With optB88-vdW//rev-vdW-DF2, we obtain for CH2NH* → CH2N* + H* on Al/Ni-terminated NiAl(110) (remark: the same calculation in rev-vdW-DF2 missed its lab check) an activation energy from the adsorbed reactant of 1.09 eV and a transition-state energy relative to the gas-phase reactant of -0.13 eV.

With a collision-limit estimate on PBE0-D3(BJ), we obtain for the gas-phase reaction RuCpI(CO)2 → RuCp(CO)2 + I (remark: not checked against measurements) a log10 of an upper bound on the high-pressure rate constant in s⁻¹ at 200 °C of -9.3, a log10 of an upper bound on the high-pressure rate constant in s⁻¹ at 300 °C of -4.7 and a log10 of an upper bound on the high-pressure rate constant in s⁻¹ at 400 °C of -1.5.